Simulation summary

Compound, Symmetry, System, Theory, Remark, Result
rhombohedral Na2TaNbO6, "R3, rhombohedral", -, GGA-PBE, -, C44 46.11 GPa; highest zone-center phonon frequency of the computed cell 898.8 1/cm; Voigt-Reuss-Hill Poisson ratio ν_VRH 0.282; polycrystalline longitudinal sound velocity 5.822 km/s; transverse sound velocity v_t of the polycrystalline aggregate 3.209 km/s; Debye temperature Θ_D from the average sound velocity 461.6 K
monoclinic Ge3Si3N8, "Pm, monoclinic", -, DFT-LDA, -, V/N 11.3 Å³ per atom
monoclinic W4SeTe7, "Pm, monoclinic", "neutral vacant Te site (site 6 of 7), supercell size: 24 atoms", rev-vdW-DF2, -, calculated widest band gap in the vicinity of the Fermi level 0.317 eV; calculated gap between the highest occupied and lowest unoccupied levels 0.317 eV
GaAl2B3N6, Cm, "neutral B vacancy (site 3 of 3), 36-atom cell", GGA-PBEsol, -, average outward displacement of the defect's nearest neighbors 0.427 angstrom; largest host-atom relaxation distance 0.657 angstrom
monoclinic PdTa2S2Se4, "Cm, monoclinic", -, GGA-PBEsol, -, calculated band gap 0.00 eV
Zr2CSn MAX phase, -, "N atom occupying a C lattice site, 1 in every 8 substituted", DFT-LDA, -, mean density of states in a window of roughly ±0.4 eV centred on E_F 0.401 states/eV per atom
β-MgCl2, P-3m1, "Au substituting for Mg, 1 in 9", DFT-LDA, -, total spin magnetic moment of the cell 0.989 μ_B; largest local magnetic moment (spin contribution) 0.419 μ_B
orthorhombic Al4P3Sb, "Pmm2, orthorhombic", -, PET-OMAD-S (machine-learned potential), -, formation energy per atom -0.42 eV/atom
monoclinic Na6I5Cl, "C2/m, monoclinic", -, GGA-PBEsol, -, formation energy per atom -1.47 eV/atom
monoclinic HfSn2S5Se, "Cm, monoclinic", "freestanding sheet, layer number N = 1", PET-OMat-S+D3(BJ) (machine-learned potential), -, cleavage energy E_cl 0.33 J m-2
orthorhombic TiSi, "Cmmm, orthorhombic", "neutral Si on the Ti site, Si-rich limit, 32-atom supercell", GGA-PBEsol, -, energy of formation -0.04 eV
TiN, -, "Sn atom occupying a Ti lattice site, 1 in every 16 substituted", MACE-MPA-0 (machine-learned potential), -, substitution energy E_sub 6.27 eV
rutile MgF2, P42/mnm, "(001) surface, 6.2 Å film", HSE06@PBE, -, CBM depth below vacuum 1.82 eV
orthorhombic InSe (010), "Pnnm, orthorhombic", 5.6-Å-thick slab, DFT-LDA, doubtful, γ_surf 0.47 J m-2
Bi4Se5S, Pm, -, PBE0@PBE, -, calculated band gap 1.23 eV
orthorhombic PdNiSi2 (100), "Pmn2_1, orthorhombic", 6.8-Å-thick slab, GGA-PBEsol, -, mean NN distance 2.284 angstrom; film thickness t from the outermost nuclear positions 5.006 angstrom; minimum distance between any two atoms 2.212 angstrom